Crystal; Space group; Case; Method; Remark; Result
D022 vanadium trialuminide; -; Pt_Al center (site 1 of 2), 1 in 27; WC; -; density of states within about 0.4 eV of the Fermi level 0.461 states/eV per atom
WCoSrBaO6; F-43m; neutral V_W center, 40-atom cell; PBEsol; not the ground state; "density of states within about 0.4 eV of the Fermi level 0.302 states/eV per atom; spin polarisation near the Fermi level -85.25 %; net spin moment of the cell 12.01 μB; largest spin moment on one atom 2.757 μB"
HfZrAsP; P-3m1; -; r²SCAN+SOC; -; density of states within about 0.4 eV of the Fermi level 0.263 states/eV per atom
TiIrP; Pnma; neutral P-on-Ti antisite, 24-atom cell; HSEsol; -; density of states within about 0.4 eV of the Fermi level 0.236 states/eV per atom
AlMnCa2O5; Cm; Si_Al center, 1 in 4; vdW-DF-cx; -; "density of states within about 0.4 eV of the Fermi level 0.069 states/eV per atom; spin polarisation near the Fermi level 10.35 %; net spin moment of the cell 16.86 μB; largest spin moment on one atom 3.673 μB"
NiAs-type IrSn; P63/mmc; Bi substituting for Ir, 8.33% Bi; HSE06; -; density of states within about 0.4 eV of the Fermi level 0.377 states/eV per atom
YZrMo4; F-43m; neutral Y-on-Zr antisite, 24-atom cell; LDA; -; density of states within about 0.4 eV of the Fermi level 0.945 states/eV per atom
Co2IrTi; P4/mmm; Hf_Ti center, 1 in 8; r²SCAN+SOC; -; density of states within about 0.4 eV of the Fermi level 0.997 states/eV per atom
Bi3Ba6O2; I4/mmm; neutral O_i center, 33-atom cell; PBEsol; -; density of states within about 0.4 eV of the Fermi level 0.610 states/eV per atom
Pt3TeSSe4; P3m1; -; rVV10; -; density of states within about 0.4 eV of the Fermi level 0.312 states/eV per atom
rhombohedral CuLaO3; -; Mg_La center, 12.5% Mg; r²SCAN+SOC; doubtful; density of states within about 0.4 eV of the Fermi level 0.239 states/eV per atom
ZrWC2; P3; -; HSE06; -; density of states within about 0.4 eV of the Fermi level 0.302 states/eV per atom
Ti7C2N5; R-3m; O_N center (site 2 of 3), 20% O; rSCAN; -; density of states within about 0.4 eV of the Fermi level 0.429 states/eV per atom
AlPd12Sc3; P4/mmm; neutral Al_Pd center (site 1 of 5), 32-atom cell; r²SCAN; -; density of states within about 0.4 eV of the Fermi level 0.447 states/eV per atom
InNi5Te; P4/mmm; I_Te center, 1 in 4; HSE12s; doubtful: it relaxed to a cell whose proportions differ from the given one's by over 8%; density of states within about 0.4 eV of the Fermi level 0.372 states/eV per atom
TiCu2Ge; P4/mmm; Si substituting for Ge, 25% Si; HSE06; -; density of states within about 0.4 eV of the Fermi level 0.303 states/eV per atom
FeCoScSi2; I-4m2; -; r²SCAN; -; density of states within about 0.4 eV of the Fermi level 0.534 states/eV per atom
Ni2Co7Hf3; C2/m; Zn_Ni center, 1 in 6; PBEsol; -; "density of states within about 0.4 eV of the Fermi level 1.198 states/eV per atom; spin polarisation near the Fermi level -28.77 %; net spin moment of the cell 15.58 μB; largest spin moment on one atom 0.885 μB"
Fe3Ir; R-3m; Pt substituting for Ir, 1 in 8; PBEsol; -; "density of states within about 0.4 eV of the Fermi level 0.864 states/eV per atom; spin polarisation near the Fermi level -6.54 %; net spin moment of the cell 68.17 μB; largest spin moment on one atom 2.692 μB"
Zn8LaMg4; C2/m; Li_Mg center, 1 in 8; PBEsol; -; density of states within about 0.4 eV of the Fermi level 0.311 states/eV per atom
Cd3MgGe2; Pn-3m; -; PBEsol; -; "density of states within about 0.4 eV of the Fermi level 0.214 states/eV per atom; energy of mixing from Mg2Ge and Cd2Ge in the Fm-3m structure -7.503 meV/atom"
PtAg7; Fm-3m; neutral N interstitial, 32-atom cell; PBEsol; -; density of states within about 0.4 eV of the Fermi level 0.280 states/eV per atom
InAg7; Fm-3m; -; HSE06; -; density of states within about 0.4 eV of the Fermi level 0.200 states/eV per atom
CaNi2Zn3; P6/mmm; -; PBEsol; -; density of states within about 0.4 eV of the Fermi level 0.495 states/eV per atom
Sc4Ge2Sb; I-42d; Bi substituting for Sb, 1 in 4; SCAN+rVV10; -; density of states within about 0.4 eV of the Fermi level 0.720 states/eV per atom
Cu7Pt5; C2/m; -; r²SCAN; -; density of states within about 0.4 eV of the Fermi level 0.607 states/eV per atom
SnGa3La4; Pmm2; Cd_Ga center (site 1 of 3), 1 in 12; HSE06; -; density of states within about 0.4 eV of the Fermi level 0.739 states/eV per atom
NbRh3; Pm-3m; Cu substituting for Rh, 4.17% Cu; r²SCAN+D3(BJ)-ATM; -; density of states within about 0.4 eV of the Fermi level 0.610 states/eV per atom
nickel diselenide; I4_1/amd; -; LDA; -; density of states within about 0.4 eV of the Fermi level 0.521 states/eV per atom
PdPt2Sr4; R-3m; -; vdW-DF-C09; -; density of states within about 0.4 eV of the Fermi level 0.298 states/eV per atom
IrUSi3; I4mm; neutral V_U center, 25-atom cell; HSE06; -; "density of states within about 0.4 eV of the Fermi level 0.281 states/eV per atom; spin polarisation near the Fermi level 12.94 %; net spin moment of the cell 8.995 μB; largest spin moment on one atom 2.044 μB"
Nb4BaLi3O12; Im-3; neutral C_i center, 40-atom cell; rMS-RPBEl; -; density of states within about 0.4 eV of the Fermi level 0.122 states/eV per atom